DFT results

Task: estimate the WC result for a (110)-oriented slab of HgTl (thickness of about 11 Å, with substitution of the outermost Hg by Mg) (remark: doubtful).
Answer: electronic DOS in a window of about ±0.2 eV centered on the Fermi energy 0.472 states/eV per atom

Task: estimate the PBEsol result for Ge2Te2S (Cmc21, #36).
Answer: electronic DOS in a window of about ±0.2 eV centered on the Fermi energy 0.402 states/eV per atom

Q: What does PBEsol give for a (010)-oriented slab of Pd8AgZn2 (ca. 10 Å thick, in the ordered crystal's own setting, outermost Pd sites occupied by Pt)?
A: The electronic DOS in a window of about ±0.2 eV centered on the Fermi energy is 1.146 states/eV per atom.

Task: estimate the WC result for AgSn2Bi (P21/m, #11).
Answer: electronic DOS in a window of about ±0.2 eV centered on the Fermi energy 0.460 states/eV per atom

Task: estimate the LDA result for Sr3MgIn (Cmcm, #63).
Answer: electronic DOS in a window of about ±0.2 eV centered on the Fermi energy 0.681 states/eV per atom

Task: estimate the LDA result for an isolated sheet of VNi2Te3 (P21/m, #11) (1 monolayer).
Answer: electronic DOS in a window of about ±0.2 eV centered on the Fermi energy 0.657 states/eV per atom

Task: estimate the MS0 result for Ca4Ga2Al (R-3m).
Answer: electronic DOS in a window of about ±0.2 eV centered on the Fermi energy 0.506 states/eV per atom

Task: estimate the rev-vdW-DF2 result for the (010) surface plane of Hf2Mo3Si4 (P21/c, #14) (10.0 Å thick film).
Answer: electronic DOS in a window of about ±0.2 eV centered on the Fermi energy 0.547 states/eV per atom

Task: estimate the r2SCAN result for a (110)-oriented slab of YPtPdIn (thickness of about 12 Å, with substitution of the outermost In by Cd).
Answer: electronic DOS in a window of about ±0.2 eV centered on the Fermi energy 0.506 states/eV per atom

Task: estimate the r2SCAN result for the (10-10) surface plane of HfZr2 (P6/mmm, #191) (4.3 Å thick film).
Answer: electronic DOS in a window of about ±0.2 eV centered on the Fermi energy 1.566 states/eV per atom

Task: estimate the TASK result for the (10-10) surface of SrAu2Cu (R-3m) (7.7 Å film) (remark: doubtful).
Answer: electronic DOS in a window of about ±0.2 eV centered on the Fermi energy 0.232 states/eV per atom

Task: estimate the HSE06 result for the (11-20) surface plane of Mn2ZnC (R3m, #160) (4.2 Å thick film).
Answer: electronic DOS in a window of about ±0.2 eV centered on the Fermi energy 0.247 states/eV per atom, spin polarisation near the Fermi level 8.20 % and largest local spin magnetic moment μ_spin 3.234 Bohr magnetons

Task: estimate the HSE03 result for a (110)-oriented slab of Cs2TcBr6 (~11 Å thick, indexed on the ordered crystal's axes) (remark: doubtful: the run may have ended in a false, metastable or unconverged electronic or spin state).
Answer: electronic DOS in a window of about ±0.2 eV centered on the Fermi energy 0.647 states/eV per atom

Q: What does HISS give for the (11-20) surface plane of BaLa2Pt (R-3m, #166) (10.6 Å thick film)?
A: The electronic DOS in a window of about ±0.2 eV centered on the Fermi energy is 1.263 states/eV per atom.

Task: estimate the PBEsol result for the (010) surface plane of Sc3Ta2NbC6 (C2/m, #12) (9.5 Å thick film).
Answer: electronic DOS in a window of about ±0.2 eV centered on the Fermi energy 0.282 states/eV per atom

Task: estimate the r2SCAN+rVV10 result for Ti2TaCo3 (P4/mmm, #123).
Answer: electronic DOS in a window of about ±0.2 eV centered on the Fermi energy 0.868 states/eV per atom

Task: estimate the PBEsol result for the (100) surface plane of Nb3Rh7 (C2/m, #12) (13.7 Å thick film).
Answer: electronic DOS in a window of about ±0.2 eV centered on the Fermi energy 0.722 states/eV per atom

Q: What does PBEsol give for the (110) surface of LaScPd2 (P4/mmm) (11.9 Å film)?
A: The electronic DOS in a window of about ±0.2 eV centered on the Fermi energy is 0.903 states/eV per atom.

Q: What does HSE06 give for the (101) surface plane of Mg2Pd (I4/mcm, #140) (4.2 Å thick film) (remark: doubtful)?
A: The electronic DOS in a window of about ±0.2 eV centered on the Fermi energy is 0.389 states/eV per atom.

Q: What does HSE06 give for the (110) surface of IrCo7Ni2 (C2/m) (9.8 Å film)?
A: The electronic DOS in a window of about ±0.2 eV centered on the Fermi energy is 0.204 states/eV per atom, the spin polarisation near the Fermi level is 0.90 % and the largest local spin magnetic moment μ_spin is 2.384 Bohr magnetons.

Q: What does r2SCAN+D3(BJ)+SOC give for the (100) surface of CaTiIr2Ge (I-4m2) (8.1 Å film)?
A: The electronic DOS in a window of about ±0.2 eV centered on the Fermi energy is 0.607 states/eV per atom.

Task: estimate the HSE06 result for the (110) surface plane of La2AsSe (P4/mmm, #123) (15.2 Å thick film) (remark: doubtful).
Answer: electronic DOS in a window of about ±0.2 eV centered on the Fermi energy 0.346 states/eV per atom

Task: estimate the r2SCAN result for the (0001) surface plane of NiSnSb (R-3m, #166) (7.0 Å thick film).
Answer: electronic DOS in a window of about ±0.2 eV centered on the Fermi energy 0.636 states/eV per atom

Q: What does HSE06 give for the (101) surface of Ag4Cu (I4/m) (10.0 Å film) (remark: doubtful)?
A: The electronic DOS in a window of about ±0.2 eV centered on the Fermi energy is 0.277 states/eV per atom.

Q: What does rVV10 give for a sheet of Ni5SiSe2 (I4/mmm) (3 layers)?
A: The electronic DOS in a window of about ±0.2 eV centered on the Fermi energy is 0.606 states/eV per atom.

Task: estimate the r2SCAN result for InGa4Al (C2/m, #12) (remark: doubtful).
Answer: electronic DOS in a window of about ±0.2 eV centered on the Fermi energy 0.367 states/eV per atom

Q: What does HSE06 give for MoRu3Al2 (P4/mmm, #123)?
A: The electronic DOS in a window of about ±0.2 eV centered on the Fermi energy is 0.428 states/eV per atom.

Task: estimate the PBEsol result for the (110) surface plane of Sc5Rh4Sn (P4/mmm, #123) (4.4 Å thick film) (remark: doubtful).
Answer: electronic DOS in a window of about ±0.2 eV centered on the Fermi energy 0.690 states/eV per atom

Q: What does r2SCAN+SOC give for the (100) surface of V5Ru2 (C2/m) (4.6 Å film)?
A: The electronic DOS in a window of about ±0.2 eV centered on the Fermi energy is 1.405 states/eV per atom.

Task: estimate the LDA result for Pt2CuIn4 (R-3m, #166).
Answer: electronic DOS in a window of about ±0.2 eV centered on the Fermi energy 0.439 states/eV per atom

Q: What does r2SCAN+SOC give for PtAgBi2 (P-3m1)?
A: The electronic DOS in a window of about ±0.2 eV centered on the Fermi energy is 0.399 states/eV per atom and the average Fermi velocity is 6.108 10⁵ m/s.

Q: What does HSE06 give for the (010) surface of YNbN2 (Pnma) (6.5 Å film)?
A: The electronic DOS in a window of about ±0.2 eV centered on the Fermi energy is 0.378 states/eV per atom.